formula & space group & case & theory & remark & result \\
\hline
ZrAg2Cl6 & R-3 & - & GGA-PBEsol & - & calculated band gap 2.4 eV \\
Nb7Ti & I4/mmm & Zr_Nb defect (site 1 of 3), 1 in 28 & r²SCAN & - & density of states within about 0.4 eV of the Fermi level 1.473 states/eV per atom \\
InAl3Rh2Ir2Fe4Hf4 & Fmm2 & - & r²SCAN & - & mean distance from In to its 8 nearest neighbours 2.738 Å \\
TlYSeTe(11-20) surface & P-6m2 & 4.2 Å film & mBEEF & - & calculated band gap 2.6 eV \\
Ga3Al3PAs5 & R3 & - & PET-OMat-S (machine-learned potential) & - & shear modulus (Hill average) 40.52 GPa; Young's modulus (Hill average) 100.4 GPa; elastic constant C11 122.4 GPa; elastic constant C12 41.19 GPa; elastic constant C13 27.12 GPa; elastic constant C33 141.1 GPa \\
Pd3S & Cmcm & (100) surface, 11.0 Å film & v2-sregTM & - & density of states within about 0.2 eV of the Fermi level 0.572 states/eV per atom \\
SrCu2In5 & C2/m & - & MACE-MPA-0 (machine-learned potential) & - & volume 24 Å³ per atom \\
Ag2RuV & P4/nmm & neutral vanadium on the ruthenium site, 32-atom cell, from the pure elements & PET-OMat-S (machine-learned potential) & - & formation energy 0.7 eV \\
Ca7Sr & Fm-3m & Zr_Sr defect, 1 in 4 & r2SCAN+SOC & - & density of states within about 0.4 eV of the Fermi level 1.180 states/eV per atom \\
YLi3As2(11-20) surface & P-3m1 & 12.6 Å film & HSE & - & calculated smallest direct gap 1.645 eV \\
Ni3CrS4 & P-43m & - & rMS-RPBEl & - & density of states within about 0.4 eV of the Fermi level 0.647 states/eV per atom; spin polarisation near the Fermi level -28.58 %; largest spin moment on one atom 0.357 μB \\
HgMgTe2 & Pmn21 & - & GGA-PBEsol & - & volume 34 Å³ per atom \\
SnPbS2 & P-1 & Sb_Sn defect, 1 in 8 & GGA-PBEsol & doubtful & substitution energy 0.8 eV \\
MnW2Ti & P4/nmm & - & PBEsol+DMFT & - & calculated band gap 0.0 eV \\
CaSrBa2 & R3m & - & rev-vdW-DF2 & doubtful: it includes the strain energy of another functional's geometry & formation energy 0.0 eV per atom \\
SnBeSb2(1 1 0) surface & I-42d & 14.9 Å film & HSE & - & electron affinity 4.4 eV \\